When an O atom (of a hydroxyl; neighbours Zn at 2.07 Å (which has 4 O), In at 2.16 Å (5 O), In at 2.20 Å (6 O); H at 0.966 Å; 0.97 Å from the defect) at interstitial H (charge +1; as a hydroxyl; nearest metals Zn at 2.5 Å, Zn at 2.6 Å, In at 2.6 Å, In at 2.6 Å and Zn at 2.8 Å) in non-crystalline In-Zn oxide of metal composition In:Zn = 1:2 (1 eV broadening, energy scale calibrated to ZnO's measured peak) is calculated with LAK with a full core hole on r²SCAN geometries (remark: not checked against measurements; a learned potential made the glass), the peak cross-section of the O K-edge absorption (1st of 2 peaks) is 1.09 Mb and the peak cross-section of the O K-edge absorption (2nd of 2 peaks) is 0.93 Mb. We ran r²SCAN+rVV10 on the band of the C-O stretch of O bonded to C and Hf (mixed with the Hf-O stretch of O bonded to C and Hf; one mode per cell) at the reacting site after the step O-HfCl3* + tBuOH → O-HfCl2(OtBu)* + HCl (earlier: HfCl4 binds at O-H and loses Cl as HCl) on hydroxylated α-cristobalite SiO2(101) (single silanols, 4.9 OH/nm²) (1.6 nm² cell) (remark: such values missed their lab check in r2SCAN+rVV10; the product may have lower forms) and found that its harmonic wavenumber is 941 cm-1 and its harmonic wavenumber with D in place of H is 895 cm-1. We ran DFT (LDA) on perovskite BaTiO3 with 1 Sc for Ti and 1 interstitial H in 8 formula units (lowest arrangement found, stress-free, space group P1, pseudocubic axes a ≤ b ≤ c, single domain at 0 K and fixed strain) (remark: the same calculation in r2SCAN+rVV10 missed its lab check; functionals disagree over twofold along one direction; the cell is polar, so this may be a frozen ferroelectric's response) and found that its lowest principal static permittivity is 35.3, its middle principal static permittivity is 57.9 and its highest principal static permittivity is 145. We ran DFT-r2SCAN on an In atom (bonded to 6 O; 3.12 Å from the defect) at interstitial H (charge +1; as a hydroxyl; nearest metals Ga at 2.4 Å, In at 2.6 Å, In at 2.7 Å, In at 2.8 Å and In at 3.1 Å) in non-crystalline In-Ga oxide of metal composition In:Ga = 3:1 (remark: not checked against measurements; a learned potential made the glass; without the cell's charged background, about 0.2 eV higher per unit of positive charge; with the core hole its sign may differ) and found that its initial-state In 1s binding-energy shift (relative to its element's mean in the defect-free film) is -0.66 eV and its initial-state In 1s binding-energy shift (relative to the same atom without the defect) is 0.13 eV. When an O vacancy near the interface of orthorhombic HfO2(100) on amorphous SiO2 (0.3 Å into the orthorhombic HfO2 from interface 2, at a site bonded to 2 Hf + 1 Si) is calculated with HISS (remark: one site in one model; the same calculation in HSE06 missed its lab check), the transition level above valence band of orthorhombic HfO2 (0/-1) is 5.91 eV and the transition level above valence band of orthorhombic HfO2 (-1/-2) is 6.33 eV. We ran DFT-HSE06 on an O substitutional on P paired with an In vacancy in zinc blende indium phosphide (charge -1, spin 1/2, about Cs symmetry, nucleus: P with 4 In at 2.56 to 2.57 Å, 4.05 Å from the atom with the most spin) and found that its net spin on the atom (in its Voronoi cell) is 0.038 electrons, its net s spin on the atom (in its PAW sphere) is 0.002 electrons and its net p spin on the atom (in its PAW sphere) is 0.022 electrons. We ran LC-ωPBE-D3(BJ)/SMD//B3LYP-D4 on H3PO4-assisted hydrolysis of the Si–N bond in the silicon nitride cluster model Si(NH2)3-N(SiH3)2 in aqueous solution (3 further explicit waters, etchant at 1 mol/L, associative path) (remark: this method missed its lab check; in ωB97M-V/SMD it lies below a neighboring minimum, so is no barrier from that side) and found that its Gibbs energy of the fifth transition state relative to the separated reactants (H transfer, 25 °C) is -62.2 kJ/mol. When a C atom (in C2H6N; bonded to 3 H and N; 1.7 Å above the adsorbate-free surface's top heavy atom) of reacted Ti(NMe2)4 (split into C6H18N3Ti (on N and Si) and C2H6N (on Si)) on pristine (0001) facet of β-phase Si3N4 (coverage 0.67 per nm²) is calculated with PBEsol ΔSCF on r²SCAN+rVV10 geometries (remark: not checked against measurements; the surface is metastable, as it has a lower form; other products may be lower), the core-level C 1s binding-energy shift (relative to C bonded to 3 H and N in gaseous Ti(NMe2)4, a mean over 8 such atoms) is -0.42 eV. We ran r²SCAN+rVV10 on a surface Rh atom (bonded to 9 Rh, and to Cl and Mo of the adsorbate; 0.1 Å above the adsorbate-free surface's top heavy atom; one of 2 alike) beside the adsorbed product of the step MoOCl4 → MoOCl3* + Cl* on clean Rh(111) (coverage 1.01 per nm²) (remark: the product may have lower forms) and found that its shortest bond length Rh-Rh is 2.64 Å, its longest bond length Rh-Rh is 2.78 Å, its bond length Rh-Cl (to the adsorbate) is 2.45 Å and its bond length Rh-Mo (to the adsorbate) is 3.03 Å. We ran r²SCAN+rVV10 on the reaction As2(g) → As2* (adsorption of a growth species) on bare InAs(001)-β2(2×4) (2.96 nm² cell) (remark: not checked against measurements) and found that its adsorption energy (negative if bound) is -1.32 eV. When a Na substitutional on Cu paired with a Cu vacancy in cuprite (cuprous oxide) (charge -1, atom: Na with 4 O at 2.25 to 2.26 Å and 4 Cu at 2.82 to 2.83 Å, part of the defect) is calculated with HSE06 ΔSCF on r²SCAN geometries (remark: such values missed their lab check, which had only other elements), the core-level Na 1s binding-energy shift (relative to Na on Cu's site at charge 0) is -1.24 eV. We ran harmonic transition-state theory on optB88-vdW//rev-vdW-DF2 on the reaction CH3CH2I* → CH3CHI* + H* on Mo(110) precovered with 1.7 C6H6 per nm² (1.75 nm² cell) (remark: the same calculation in rev-vdW-DF2 missed its lab check on clean surfaces' barriers; any barrier to entering the layer is left out; only an estimate, as no saddle converged; may be too fast, as any rise to the separated fragments isn't counted; a reactant or product has no intact minimum; further bonds break past the saddle) and found that its log10 of the reaction probability per collision from the gas (300 °C, if the layer doesn't block it) is 0.0.